First-principles data

| compound | system | functional | remark | effective phonon energy (charge 0, along the 0/-1 configuration coordinate) [meV] | relaxation energy (charge -1, from the geometry of charge 0) [eV] | Huang Rhys factor (charge -1, from the geometry of charge 0) | effective phonon energy (charge -1, along the 0/-1 configuration coordinate) [meV] | emission width at 0 K (electron capture at charge 0) [eV] |
|---|---|---|---|---|---|---|---|---|
| monoclinic HfO₂ | Fe-for-Hf substitution, spin-polarized, total moment 4 μB at charge state 0 and 5 μB at charge state -1 | DD-r2SCAN | the spin is unsure; such values missed their lab check | 30 | 1.14 | 30 | 32 | 0.57 |